First-principles data

At the DFT (PBEsol) level, Ti<sub>2</sub>TaGe<sub>2</sub>Si<sub>4</sub> [C222] shows an energy of formation of -0.57 eV per atom.